Simulation summary

We ran DFT (r2SCAN) on 18H-silicon carbide (#156) (at T = 300 K) and found that its median MFP of heat-carrying phonons is 790 nm, its median heat-carrier speed is 6.7 km s⁻¹ and its median lifetime of heat-carrying phonons is 110 ps. When monoclinic EuCdB5O10 (#14) (at T = 300 K) is calculated with DFT (r2SCAN), the median MFP of heat-carrying phonons is 37 nm, the median heat-carrier speed is 2.8 km s⁻¹ and the median lifetime of heat-carrying phonons is 14 ps. When stannite-type Cu2HgSiTe4 (at T = 300 K) is calculated with r2SCAN+rVV10, the median MFP of heat-carrying phonons is 73 nm, the median heat-carrier speed is 1.7 km s⁻¹ and the median lifetime of heat-carrying phonons is 36 ps. We ran r2SCAN+rVV10 on BiSbTe (Pnma) (at 600 K) and found that its median MFP of heat-carrying phonons is 5.6 nm, its median heat-carrier speed is 1.2 km s⁻¹ and its median lifetime of heat-carrying phonons is 5.3 ps.